Simulation summary

Crystal; Case; Method; Remark; Result
O diffusion into the Si-terminated C54-TiSi2(111) surface; axes a < b < c, 1.5 O atoms/nm², from its most stable site up to 2.15 Å deep to that 2.15 to 4.3 Å deep; r²SCAN+rVV10 + harmonic transition-state theory on rescaled rev-vdW-DF2 geometries and vibrations; "not checked against measurements; the clean surface is partly reconstructed"; "log10 of the rate constant in s⁻¹ (200 °C) 6.4; log10 of the rate constant in s⁻¹ (300 °C) 7.6; log10 of the rate constant in s⁻¹ (400 °C) 8.4"
a-Al2O3; reaction Al-O + NH3 → Al-NH2 + H-O of one molecule with one Al-O bond, at one 1.88 Å bond picked for a low transition state, with the attacked Al bonded to 5 O, and the leaving O to 3 Al at angles of 94° and 131° to the bond; transition-state theory on r²SCAN+rVV10; "not checked against measurements; a learned potential made the glass; other bonds change too; may be several orders of magnitude too high; the search is unsure in glasses with a metal; includes the molecule's move from another atom, where it may react more easily; the attacked bond doesn't fully break; no tunnelling or back reaction"; log10 of the rate constant in s⁻¹ (once the molecule is beside the bond, 25 °C) -5.2
N diffusion from a deeper to a shallower site at Al/Ni-terminated NiAl(110); 1.4 N atoms/nm², from its most stable site 2.15 to 4.3 Å deep to that up to 2.15 Å deep; r²SCAN+rVV10 + harmonic transition-state theory on rescaled rev-vdW-DF2 geometries and vibrations; not checked against measurements; "log10 of the rate constant in s⁻¹ (200 °C) 7.6; log10 of the rate constant in s⁻¹ (300 °C) 8.5; log10 of the rate constant in s⁻¹ (400 °C) 9.2"
near-surface O out-diffusion in Ru(0001); the most weakly bound atom of an adsorbed layer of 5.2 O atoms/nm² (3 per cell), with the others left on the surface, from its most stable site 2.15 to 4.3 Å deep to that up to 2.15 Å deep; RPBE + harmonic transition-state theory on rescaled rev-vdW-DF2 geometries and vibrations; not checked against measurements; "log10 of the rate constant in s⁻¹ (200 °C) -1.7; log10 of the rate constant in s⁻¹ (300 °C) 0.9; log10 of the rate constant in s⁻¹ (400 °C) 2.7"